First-principles data

Within r2SCAN+U with independent particles and HSE06's gap, AgFe2Mo3O12 in P-1 (gap: HSE06, wavelength: 589, thickness: 30) is found to have a linear absorption coefficient at a wavelength of 589 nm of 0.53 per μm, a theoretical maximum solar cell efficiency for a film 30 nm thick of 3.2 % and an ε∞ (IPA) of 4.90.

Within r2SCAN with independent particles and HSE06's gap, Cs2IrOCl5 in Cmcm (gap: HSE06, wavelength: 589, thickness: 500) is found to have a linear absorption coefficient at a wavelength of 589 nm of 0.00 per μm, a theoretical maximum solar cell efficiency for a film 500 nm thick of 3.7 %, an ε∞ (IPA) of 3.43 and a νd of 16.0.

PtVO4 in I41md (gap: HSE06, wavelength: 589, thickness: 500) was studied in r2SCAN+U with independent particles and HSE06's gap, where its linear absorption coefficient at a wavelength of 589 nm equals 0.00 per μm, its theoretical maximum solar cell efficiency for a film 500 nm thick equals 14.5 % and its ε∞ (IPA) equals 8.49.

Within r2SCAN+U with independent particles and r2SCAN+U's gap, FeTi2O5 in Cmcm (gap: own, wavelength: 589, thickness: 500) is found to have a linear absorption coefficient at a wavelength of 589 nm of 4.05 per μm, a theoretical maximum solar cell efficiency for a film 500 nm thick of 27.4 % and an ε∞ (IPA) of 5.50.